Computed values

crystal, symmetry, system, theory, remark, substitutional energy [eV]
Ti4TaN4, I4/m, "W substituting for Ti, 1 in 16", GGA-PBEsol, -, 2.66
orthorhombic Pb6Se5Te, Pmmm, "S dopant on a Se site (site 2 of 3), 1 out of 20", DFT-LDA, doubtful: it includes the strain energy of another functional's geometry, -0.10
hexagonal BaTiO3, P63/mmc, "Ag substituting for Ti (site 1 of 2), 1 in 6", r²SCAN+D3(BJ)-ATM, doubtful: the cell's symmetry or starting geometry may have kept it from a lower structure, 11.63
cubic intermetallic TiCu2Al, Fm-3m, "Hf dopant on a Ti site, 1 out of 8", WC, doubtful: it includes the strain energy of another functional's geometry, -0.01